{"formula": "MgGa₂", "sg": "I4/mmm, #139", "case": "(110) face, slab thickness = 10.7 Å", "xc": "GAM", "density of states within about 0.2 eV of the Fermi energy [states/eV per atom]": 0.405}
{"formula": "YZr₅In₆", "sg": "Immm, #71", "case": "(001) face, slab thickness = 13.4 Å", "xc": "r2SCAN", "⟨dNN⟩ [Å]": 3.108, "vertical distance between the film's topmost and bottommost nuclei [Å]": 11.51, "shortest interatomic contact [Å]": 3.043}
{"formula": "Cs₂MgMnF₆", "sg": "P4/mmm, #123", "xc": "HSE06", "maximum site-projected spin moment [Bohr magnetons]": 4.294}
{"formula": "TiRhCu2", "sg": "I4/mmm", "xc": "LDA (VWN)", "computed bandgap [eV]": 0.0}
{"formula": "NbW4CN4", "sg": "P3m1", "case": "P substituting for N (site 3 of 4), 25% P", "xc": "r2SCAN", "density of states within about 0.4 eV of the Fermi energy [states/eV per atom]": 0.450}
{"formula": "ordered InP₀.₇₅Sb₀.₂₅", "sg": "R3m, #160", "case": "(11-20) face, slab thickness = 8.5 Å", "xc": "SCAN+rVV10", "remark": "doubtful: it includes the strain energy of another functional's geometry", "surface formation energy [J m⁻²]": 0.6}
{"formula": "Co₈Al", "sg": "I4/mmm, #139", "case": "(100) face, slab thickness = 11.1 Å", "xc": "HSE06", "density of states within about 0.2 eV of the Fermi energy [states/eV per atom]": 0.230, "spin polarization around the Fermi energy [%]": -0.91, "maximum site-projected spin moment [Bohr magnetons]": 2.097}
{"formula": "FrK₂As", "sg": "Fm-3m, #225", "case": "(110) face, slab thickness = 5.9 Å", "xc": "PBEsol", "surface formation energy [J m⁻²]": 0.2}
{"formula": "Ge₄Si₃C₃", "sg": "Cm, #8", "case": "neutral Si monovacancy (next to 4 Ge), 30-atom simulation cell, with respect to the elemental phases", "xc": "PET-OMat-S (machine-learned potential)", "remark": "doubtful: the cell's symmetry or starting geometry may have kept it from a lower structure", "energy of formation [eV]": -0.9}
{"formula": "WAlO4", "sg": "C2/m", "case": "Se substituting for W, 1 in 6", "xc": "r2SCAN", "substitution energy E_sub [eV]": 6.0}
{"formula": "SrGeF", "sg": "C2/m, #12", "xc": "HSE06", "computed bandgap [eV]": 1.1}
{"formula": "IrPTe", "sg": "P2₁/c, #14", "case": "(001) face, slab thickness = 9.1 Å", "xc": "PBEsol", "work function Φ [eV]": 4.7}
{"formula": "normal spinel MgAl₂O₄", "expt.": "refractive index 1.72 (spinel, visible light)", "xc": "G0W0+BSE", "n at 589 nm including e–h interaction": 1.712}
{"formula": "ordered Mg₀.₅Zn₀.₅O", "sg": "P6₃mc, #186", "case": "neutral Mg monovacancy, 32 atoms per supercell", "expt.": "Mg0.5Zn0.5O (alloy): band gap 4.5 eV (film)", "xc": "DD-PBE0", "computed maximum gap around the Fermi energy [eV]": 1.909, "computed HOMO-LUMO energy gap ΔEHL [eV]": 1.796, "net spin magnetisation per cell [Bohr magnetons]": 2, "maximum site-projected spin moment [Bohr magnetons]": 0.543}
{"formula": "YbCoIn₅", "sg": "P4/mmm, #123", "case": "Pb-on-In substitution (12-fold site), site fraction 1/20", "xc": "r2SCAN", "substitution energy E_sub [eV]": 0.2}
{"formula": "Pt3Si", "sg": "Pnma", "xc": "HSE06", "density of states within about 0.4 eV of the Fermi energy [states/eV per atom]": 0.217}
{"formula": "SrPd₂Au₄", "sg": "I4/mmm, #139", "xc": "HSE06", "remark": "doubtful: it includes the strain energy of another functional's geometry", "formation energy [eV/atom]": -0.4}
{"formula": "CdO", "case": "(110) film, about 11 Å thick, with Zn for the outermost Cd", "xc": "HSE03", "computed smallest direct gap [eV]": 1.909}
{"formula": "Ca₂Pd₆As₃", "sg": "P-62m, #189", "case": "(10-10) face, slab thickness = 18.9 Å", "xc": "r2SCAN", "surface formation energy [J m⁻²]": 0.9}
{"formula": "Ga3AlN2As2", "sg": "Cm", "case": "neutral Al interstitial, 32-atom cell, from the pure elements", "xc": "HSE06", "remark": "doubtful: it includes the strain energy of another functional's geometry", "energy of formation [eV]": 0.8}
{"formula": "Sn3Ge2Si7", "sg": "Cm", "xc": "HSE06", "density of states within about 0.4 eV of the Fermi energy [states/eV per atom]": 0.039}
{"formula": "Pt₂NiSi₄", "sg": "R-3m, #166", "case": "(10-11) face, slab thickness = 9.7 Å", "xc": "r2SCAN", "computed bandgap [eV]": 0.0}
{"formula": "LaYO3", "sg": "P6/mmm", "case": "(10-11) surface, 8.1 Å film", "xc": "HSE12", "computed bandgap [eV]": 4.1}
{"formula": "USeO₅", "sg": "P2₁/m, #11", "case": "N-on-O substitution (site 1 of 3), site fraction 1/20", "xc": "r2SCAN+D3(BJ)", "substitution energy E_sub [eV]": 4.5}